Within r²SCAN, the point defect Ni_In in 3R-InCuO2 (sublattice concentration 1/7) is found to have a net spin magnetic moment per cell of 1 μB and a largest atomic spin magnetic moment of 1.589 μB.
A neutral Cd vacancy (site 2 of 5) in Cd5ZnSTe5 in Pmm2 (24-atom cell) was studied in r²SCAN (remark: doubtful), where its net spin magnetic moment per cell equals 0.409 μB and its largest atomic spin magnetic moment equals 0.052 μB.
Within r²SCAN, the point defect Cr_Ta in Ta2O5 in Pmmn, #59 (25% Cr substitution) is found to have a net spin magnetic moment per cell of 1 μB.
Within r²SCAN+D3(BJ), Se substituting for As (site 2 of 2) in Ba2GeAs2 in P21/c (1 in 16) is found to have a net spin magnetic moment per cell of 1 μB and a largest atomic spin magnetic moment of 0.111 μB.
A neutral Cu interstitial in MnGeCl4 in C2/m (36-atom cell) was studied in rVV10, where its net spin magnetic moment per cell equals 29 μB and its largest atomic spin magnetic moment equals 4.403 μB.
The point defect Ga_Al in AlCr2ScS6 in R3, #146 (sublattice concentration 1/4) was studied in PBEsol, where its net spin magnetic moment per cell equals 24 μB and its largest atomic spin magnetic moment equals 2.706 μB.
Within PBEsol, a neutral Rb vacancy in Rb2KAt3 in P-3m1 (24-atom cell) (remark: doubtful: the moment doesn't fit the electron count, so bands are partly filled on this k-mesh) is found to have a net spin magnetic moment per cell of 0.677 μB and a largest atomic spin magnetic moment of 0.085 μB.
Within r²SCAN, the point defect Sc_Sr^× in RuScSr2O6 in C2/m, #12 (30-site supercell) (remark: not the ground state; doubtful) is found to have a net spin magnetic moment per cell of 8 μB.
A neutral Al interstitial in Al4Sb3P in P-43m (32-atom cell) was studied in PBEsol (remark: doubtful: the moment doesn't fit the electron count, so bands are partly filled on this k-mesh), where its net spin magnetic moment per cell equals 0.507 μB and its largest atomic spin magnetic moment equals 0.006 μB.
Within PBEsol, the point defect Te_Al^× in AlCsTe3 in P2_1/c, #14 (40-site supercell) is found to have a net spin magnetic moment per cell of 1 μB and a largest atomic spin magnetic moment of 0.182 μB.
Within PBEsol, Cr substituting for Au in L10 AuCu in P4/mmm (1 in 16) (remark: doubtful) is found to have a net spin magnetic moment per cell of 3.966 μB.
The point defect Ir_Mg in antifluorite Mg2Ge in Fm-3m, #225 (sublattice concentration 1/32) was studied in PBEsol+SOC (remark: doubtful: the moment doesn't fit the electron count, so bands are partly filled on this k-mesh), where its net spin magnetic moment per cell equals 1.622 μB, its largest atomic spin magnetic moment equals 0.497 μB and its largest absolute orbital contribution to an atom's magnetic moment equals 0.249 μB.
Within SCAN, the point defect Ag_Al^× in Al2AuAgO4 in P-6m2, #187 (32-site supercell) (remark: doubtful: the moment doesn't fit the electron count, so bands are partly filled on this k-mesh) is found to have a net spin magnetic moment per cell of 1.748 μB and a largest atomic spin magnetic moment of 0.637 μB.
A neutral Zn vacancy (site 2 of 3) in Mg2Zn5Te7 in Imm2 (28-atom cell) was studied in LDA (remark: doubtful), where its net spin magnetic moment per cell equals 0.467 μB and its largest atomic spin magnetic moment equals 0.164 μB.
Within PBEsol, the point defect Br_S (site 2 of 3) in AlNaP2S6 in Fdd2, #43 (sublattice concentration 1/24) is found to have a net spin magnetic moment per cell of 1 μB and a largest atomic spin magnetic moment of 0.198 μB.
Within r²SCAN, the point defect V_Cs^× in Dion–Jacobson Nb2BiCsO7 (44-site supercell) is found to have a net spin magnetic moment per cell of 1 μB and a largest atomic spin magnetic moment of 0.182 μB.